Computed values

With rev-vdW-DF2, we obtain for the band of the torsion of NH2 bonded to Hf (mixed with the motion of the slab's own bonds; one mode per cell) at the reacting site after the step O-HfCl3* + NH3 → O-HfCl2(NH2)* + HCl (earlier: HfCl4 binds at O-H and loses Cl as HCl) on alpha-cristobalite SiO2 (101) surface carrying 4.9 × 10¹⁴ single silanols/cm² (in-plane cell area of 1.6 nm²) (remark: not checked against measurements; the product may have lower forms; less sure, as it couples to atoms that were held) an infrared intensity (per cell, field normal to the surface) of 0.6 km/mol.
Calculations on the band of the Si-H stretch of SiH bonded to three Si (3 modes per cell) at the reacting site after the step SiH2Cl2(g) → SiHCl2* + H* (at two bonded surface atoms (bare Si and bare Si)) on (110)-oriented silicon with hydrogen surface termination outside the reaction site (in-plane cell area of 1.3 nm²) with PBEsol (remark: not checked against measurements; the product may have lower forms) yield an infrared intensity (per cell, field normal to the surface) of 12 km/mol.
Calculations on the band of the antisymmetric N-H stretch of weakly hydrogen-bonded NH2 bonded to Al (6 modes per cell) at the reacting site before the step N-H* + MoO2Cl2 → N-MoO2Cl* + HCl on AlN(10-10) fully covered with Al–NH2 and N–H groups (one adsorbate per top-layer Al or N) (in-plane cell area of 0.9 nm²) with PBEsol (remark: not checked against measurements) yield an infrared intensity (per cell, field normal to the surface) of 4.6 km/mol.
Calculations on the band of the Ge-Si stretch of SiH2 bonded to Ge and Si (one mode per cell) at the reacting site after the step Si2H6(g) → Si2H5* + H* (at neighbouring atoms of two dimers in one row (bare Ge and bare Ge)) on (2×1) reconstruction of clean Ge(001) (in-plane cell area of 2.6 nm²) with r2SCAN+rVV10 (remark: not checked against measurements; this method's intensities are noisy on Si and Ge, and weak ones by twofold or more; the product may have lower forms) yield an infrared intensity (per cell, field normal to the surface) of 0.3 km/mol.
Calculations on the band of the bend of OH bonded to two Sn (the higher in wavenumber of 2 such; 6 modes per cell) on hydroxylated rutile SnO2(110), with 4.7 terminal OH and 4.7 bridging OH per nm² (in-plane cell area of 1.3 nm²) with rev-vdW-DF2 (remark: not checked against measurements) yield an infrared intensity (per cell, field normal to the surface) of 6.8 km/mol.
With PBEsol, we obtain for the band of the umbrella of CH3 bonded to N (2 modes per cell) at the reacting site after the step O-H* + SiMe2(NMe2)2 → O-SiMe2(NMe2)* + HNMe2 on hydroxylated monoclinic HfO2(-111), with 2.3 terminal OH and 2.3 bridging OH per nm² (1.3 nm² cell) (remark: not checked against measurements; the product may have lower forms) an infrared intensity (per cell, field normal to the surface) of 0.8 km/mol.
Calculations on the band of the C-H stretch of CH3 bonded to N (the 2nd highest in wavenumber of 3 such; one mode per cell) at the reacting site after the step N-H* + HfCp(NMe2)3 → N-Hf(C5H5)(NMe2)2* + HNMe2 on β-Si3N4(0001) with 6.0 NH2 and 6.0 NH per nm² (1.5 nm² cell) with r2SCAN+rVV10 (remark: not checked against measurements; the product may have lower forms) yield an infrared intensity (per cell, field normal to the surface) of 1.0 km/mol.
Calculations on the band of the O-H stretch of OH bonded to two Al (the 2nd highest in wavenumber of 3 such; one mode per cell) on amorphous Al2O3 with 7.2 OH per nm² (1.1 nm² cell) with rev-vdW-DF2 (remark: not checked against measurements; one small patch, and a learned potential made the glass) yield an infrared intensity (per cell, field normal to the surface) of 38 km/mol.
With rev-vdW-DF2, we obtain for the band of the scissor of OH2 bonded to Ga (the higher in wavenumber of 2 such; one mode per cell) on GaN(0001) covered by 3/4 ML OH + 1/4 ML H2O at Ga atop sites (in-plane cell area of 1.0 nm²) (remark: not checked against measurements; the slab has an unscreened polarization field) an infrared intensity (per cell, field normal to the surface) of 6.9 km/mol.
Calculations on the band of the in-plane vibration of H bonded to three Co (the higher in wavenumber of 2 such; one mode per cell) at the reacting site after the step EtSH → SEt* + H* (EtSH dissociates at a bond to H) on bare cobalt (0001) substrate (in-plane cell area of 0.8 nm²) with r2SCAN+rVV10 (remark: not checked against measurements; the product may have lower forms) yield an infrared intensity (per cell, field normal to the surface) of 0.0 km/mol.
With rev-vdW-DF2, we obtain for the band of the skeletal bend at B bonded to two F and Ru (mixed with the skeletal bend at Ru bonded to B and 9 Ru; the lower in wavenumber of 2 such; one mode per cell) at the reacting site before the step F* + BF2* → BF3 (earlier: BF3 dissociates at its bond to F) on bare ruthenium (0001) substrate (in-plane cell area of 1.0 nm²) (remark: not checked against measurements) an infrared intensity (per cell, field normal to the surface) of 0.0 km/mol.
Calculations on the band of the bend of SiH bonded to three C (2 modes per cell) at the reacting site before the step Cl* + H* → HCl(g) (at two neighbouring top atoms (Si-Cl and Si-H)) on otherwise H-covered 4H-SiC(0001) (1.0 nm² cell) with r2SCAN+rVV10 (remark: not checked against measurements; less sure, as it couples to atoms that were held) yield an infrared intensity (per cell, field normal to the surface) of 0.0 km/mol.
With r2SCAN+rVV10, we obtain for the band of the bend of OH bonded to three La (the 2nd highest in wavenumber of 6 such; one mode per cell) on hydroxylated hexagonal La2O3(0001) at a coverage of 10.0 OH per nm² (in-plane cell area of 1.2 nm²) (remark: not checked against measurements; one of several forms of this termination) an infrared intensity (per cell, field normal to the surface) of 2.2 km/mol.
With PBEsol, we obtain for the band of the wag of NH2 bonded to two Mo (one mode per cell) at the reacting site after the step NH3 → NH2* + H* (NH3 dissociates at a bond to H) on bare molybdenum (110) substrate (in-plane cell area of 1.1 nm²) (remark: not checked against measurements; the product may have lower forms) an infrared intensity (per cell, field normal to the surface) of 0.0 km/mol.